compound & space group & system & theory & remark & result \\
\hline
tetragonal Lu₂BiO₂ & No. 139 & - & GGA-PBEsol & - & compression modulus 79 GPa \\
monoclinic FeAg₂CuO₄ & No. 10 & neutral vacancy on the Cu sublattice, 32-atom supercell, referenced to the pure elements & GGA-PBEsol & - & E_form 1.45 eV \\
monoclinic Cs₂GeSeTe & No. 11 & - & MGGAC & - & me* 0.36 m₀ \\
tetragonal LaAgF₄ & No. 123 & (101)-oriented surface, 6.6 Å thick film & vdW-DF-cx & - & ionization potential 6.25 eV \\
orthorhombic Li₂RuSnO₆ & No. 34 & (100)-oriented surface, 9.8 Å thick film & r2SCAN meta-GGA & - & magnetic moment 0.20 μB/atom \\
cubic Y₂Sc₆O & No. 225 & substitutional Ti impurity at the Y site, site fraction 1/8 & r2SCAN meta-GGA & - & cell parameter a 9.411 angstrom; doped-site bond distance d_avg, averaged over the 12 nearest neighbours 3.224 angstrom; volumetric strain based on volume per atom -2.099 % \\
trigonal MgPbSnSe₃ & No. 156 & (112̄0)-oriented surface, 8.3 Å thick film & DFT-LDA & doubtful: it includes the strain energy of another functional's geometry & E_surf 0.47 J/m2 \\
C54 TiGe2 & Fddd & - & GGA-PBEsol & - & density of states within about 0.2 eV of the Fermi energy 0.360 states/eV per atom \\
monoclinic Y₃Ge₂Si₂ & No. 12 & (001)-oriented surface, 13.4 Å thick film & HSE06 hybrid DFT & doubtful: it includes the strain energy of another functional's geometry & E_surf 1.02 J/m2 \\
monoclinic SiO₂ (silicon dioxide) & No. 12 & substitutional S impurity at the O site (site 2 of 8), site fraction 1/24 & HSE06 hybrid DFT & - & cell parameter a 10.69 angstrom; lattice constant b 14.99 angstrom; c-axis lattice parameter 8.831 angstrom; doped-site bond distance d_avg, averaged over the 2 nearest neighbours 2.105 angstrom; volumetric strain based on volume per atom 1.247 % \\
InGa₂V₃C₃Ge₃ & - & free-standing 2D crystal & r2SCAN meta-GGA & - & ΔHf 0.30 eV/atom \\
rhombohedral ordered Ga₀.₃₇₅Al₀.₆₂₅P₀.₅As₀.₅ & No. 160 & neutral vacancy on the As sublattice (next to 1 Al and 3 Ga), 48-atom supercell, referenced to the pure elements & r2SCAN meta-GGA & - & E_form 3.76 eV \\